First-principles data

GeSSe, ultrathin sheet, biaxial in-plane strain ε = -1% / HSE06+D3(BJ) (remark: doubtful) / ionization potential (IP) 6.1 eV
monoclinic MoReS₄ (molybdenum rhenium sulfide) (Pm, #6), -1% [100] uniaxial strain / PW91 / DOS within ~0.2 eV of E_F 0.521 states/eV per atom
rhombohedral CoBi₂GeO₆ (R3, #146), (0001) in-plane biaxial strain of -0.75% / LDA+U / total magnetic moment per atom 0.3 μ_B/atom
hexagonal SnTiO₂ (tin titanium oxide) (P6̄, #174) / TPSS (remark: doubtful: it includes the strain energy of another functional's geometry) / enthalpy of formation -1.8 eV atom⁻¹